Computed values

| Crystal | Case | Theory | Remark | Activation barrier in the forward direction [eV] | Reverse energy barrier [eV] | Energy difference between final and initial states, E_f − E_i [eV] |
|---|---|---|---|---|---|---|
| dangling bond on a silicon atom with two Si and one O nearest neighbors, in the vicinity of the interface of the Si(001)/SiO2/HfO2 stack | 0.6 Å into the Si from interface 1, the upper (001) face of Si against SiO2, total charge +1, reaction: Si-H + H on an anion → bare Si + H2 | HISS | one path at one site in one model; the same calculation in HSE06 missed its lab check | 0.35 | 0.19 | 0.16 |